Calculated properties

When Li4Ge2S5O (Cm) is calculated with HSE06 hybrid DFT, the calculated Eg is 1.63 eV.
When SnIn2Se4 (R-3m, No. 166) (20% unlike-species pairs, R-3m ordering) is calculated with rev-vdW-DF2, the V/N is 26.0 A^3/atom.
We ran PBEsol+DMFT on NbW3S3Se5 (P3m1, No. 156) and found that its largest paramagnetic-state d-shell local moment at long times is 0.215 Bohr magnetons, its largest instantaneous d-shell magnetic moment is 1.706 Bohr magnetons and its QP mass enhancement is 1.119.
When Cu3Te6BrCl2 (P1) is calculated with PET-OMat-S (machine-learned potential), the ΔHf is -0.26 eV atom⁻¹.